{"formula": "Co₃Fe₃P₄", "sg": "Pmm2", "xc": "PBE", "net moment [μB per atom]": 0.43}